crystal  space group  case  functional  remark  principal ⁸⁹Y hyperfine value (smallest in size) [MHz]  principal ⁸⁹Y hyperfine value (middle in size) [MHz]  principal ⁸⁹Y hyperfine value (largest in size) [MHz]
cubic Y2O3  Ia-3  vacancy of O, charge +1, spin 1/2, about C1 symmetry, nucleus: Y with 5 O at 2.16 to 2.29 Å, 3.71 Å from the atom with the most spin  HSE06  hardly checked against measurements for such a metal; the orbital term is left out, and may be large; the isotropic part lacks core polarization  -19.0  -19.2  -31.6